First-principles data

The Ru_Mg^0 defect in Mg1 O4 Ru1 (space group Pnc2) (24-atom supercell) was studied in r2SCAN, where its electronic DOS in a window of about ±0.4 eV centered on the Fermi energy equals 0.628 states/eV per atom.

Within AM05, Ni3 Si4 Ti1 (space group Pm) is found to have an electronic DOS in a window of about ±0.4 eV centered on the Fermi energy of 0.547 states/eV per atom.

The H_i^0 defect in Ag1 F6 Pt1 (space group R-3) (32-atom supercell) was studied in HSE06, where its electronic DOS in a window of about ±0.4 eV centered on the Fermi energy equals 0.435 states/eV per atom.

Within MS-PBEl, a neutral Ga vacancy (site 2 of 2) in CaGa4 (space group P-1) (25-atom cell) is found to have an electronic DOS in a window of about ±0.4 eV centered on the Fermi energy of 0.311 states/eV per atom.

The Bi_Sb defect in Au1 Hf3 Sb2 Zr3 (space group P31m) (on 1 of 6 sublattice sites) was studied in PBEsol, where its electronic DOS in a window of about ±0.4 eV centered on the Fermi energy equals 0.627 states/eV per atom.

Within MS-PBEl, the Br_B defect in B1 Pt2 (space group P6_3/mmc) (on 1 of 8 sublattice sites) is found to have an electronic DOS in a window of about ±0.4 eV centered on the Fermi energy of 0.465 states/eV per atom.

The H_i^0 defect in C4 Fe1 Hg1 N4 S4 (space group I-4) (28-atom supercell) was studied in HSE06, where its electronic DOS in a window of about ±0.4 eV centered on the Fermi energy equals 0.001 states/eV per atom, its total magnetic moment per cell equals 9 μ_B and its largest atomic spin magnetic moment equals 3.717 μ_B.

The V_Sn^0 defect (next to 3 Ge and 1 Sn) in Ge1 Sn1 (space group Cm) (36-atom supercell) was studied in LDA (remark: doubtful: a label or description may not fit the structure that was computed), where its electronic DOS in a window of about ±0.4 eV centered on the Fermi energy equals 0.225 states/eV per atom.

The Al_In defect in In2 Ir2 Sr1 (space group I4/mmm) (on 1 of 10 sublattice sites) was studied in r2SCAN, where its electronic DOS in a window of about ±0.4 eV centered on the Fermi energy equals 0.492 states/eV per atom.

Ca2 Ge5 Pt2 Si1 (space group Amm2) was studied in vdW-DF-C09, where its electronic DOS in a window of about ±0.4 eV centered on the Fermi energy equals 0.316 states/eV per atom.

Co1 Ir3 Pt4 Si4 (space group I-42m) was studied in PBEsol, where its electronic DOS in a window of about ±0.4 eV centered on the Fermi energy equals 0.591 states/eV per atom and its mixing energy relative to CoPtSi and IrPtSi in the P4/nmm structure equals 4.177 meV per atom.

Within HSE06, the V_Nb^0 defect (site 1 of 5) in C1 N5 Nb5 W1 (space group Cm) (36-atom supercell) is found to have an electronic DOS in a window of about ±0.4 eV centered on the Fermi energy of 0.165 states/eV per atom.

Within HSE06, In3 Pd1 Sc4 (space group P4/mmm) is found to have an electronic DOS in a window of about ±0.4 eV centered on the Fermi energy of 0.539 states/eV per atom.

Within PBEsol, the Mg_Al defect in aluminum (Al) (space group I4/mmm) (on 1 of 36 sublattice sites) is found to have an electronic DOS in a window of about ±0.4 eV centered on the Fermi energy of 0.393 states/eV per atom.

The Al_Si defect in Si3 Zr5 (space group P-31m) (on 1 of 18 sublattice sites) was studied in PBEsol, where its electronic DOS in a window of about ±0.4 eV centered on the Fermi energy equals 0.527 states/eV per atom.

The Pb_Bi defect in Bi1 Sc4 Te3 (space group I4/mmm) (on 1 of 4 sublattice sites) was studied in HSE06, where its electronic DOS in a window of about ±0.4 eV centered on the Fermi energy equals 0.512 states/eV per atom.